First-principles data

formula & space group & case & theory & remark & result \\
\hline
WSSe & - & P$_{S}$ center in a sheet, site fraction 1/12 & DFT (PBEsol) & - & total magnetic moment per cell 1 Bohr magnetons; largest on-site spin moment 0.165 Bohr magnetons \\
KPt$_{2}$S$_{3}$ & R$\bar{3}$m & neutral Pt$_{i}$ center, 24 atoms/cell & PBE0@PBE & - & calculated widest gap in the density of states around E$_{F}$ 2.368 eV; calculated highest occupied to lowest unoccupied eigenvalue gap 2.368 eV \\
L12 Pd$_{3}$Sn & Pm$\bar{3}$m & (111) facet, 7.0-Å-thick slab & DFT (PBE) & - & mean distance to the closest neighbouring atom 2.818 Å; film thickness measured between the outermost atomic centers 4.660 Å; minimum atomic pair distance r$_{min}$ 2.811 Å \\
C16 Zr2Ni & I4/mcm & (101) surface, 10.2 Å film & DFT-LDA & - & WF 3.79 eV \\
stishovite (SiO2) & P42/mnm & neutral O vacancy, 24-atom cell, Si-rich & DFT (PBE) & doubtful: it includes the strain energy of another functional's geometry & formation energy E$_{f}$ 2.33 eV \\
Ti2Te2P & R-3m & - & PBE+D3(BJ) & - & ΔH$_{f}$ -0.95 eV per atom \\
In$_{3}$GaP$_{4}$ & Cm & (010) facet, 8.2-Å-thick slab & r2SCAN meta-GGA & - & EA 3.86 eV \\
Na$_{4}$HgP$_{2}$ & R$\bar{3}$m & Ge$_{P}$ center, site fraction 1/8 & DFT (PBEsol) & - & ΔE$_{sub}$ 1.49 eV \\